First-principles data

Si vacancy near the SiO₂/4H-SiC interface, with SiO₂ on both polar faces, 3.2 Å from interface 1 toward the 4H-SiC bulk, Si face (0001) of 4H-SiC in contact with SiO₂, C-coordinated site, CN = 4 by TASK (remark: one site in one model; a metastable level in HSE06; the defect moves or rebonds away from this site; the same calculation in HSE06 missed its lab check) → E(+1/0) − EV in terms of the 4H-SiC valence band edge 1.90 eV, E(0/-1) − EV in terms of the 4H-SiC valence band edge 0.41 eV